Within PBEsol, InPdZr (Cmcm, No. 63) (remark: without LO-TO splitting) is found to have a highest Γ-point phonon frequency of 199 cm-1.
Within r2SCAN, ScTiFe4 (F-43m) (remark: doubtful) is found to have a unit-cell parameter a of 6.948 angstrom, a density ρ of 6.262 g/cm3 and an average nearest-neighbor distance of 2.597 angstrom.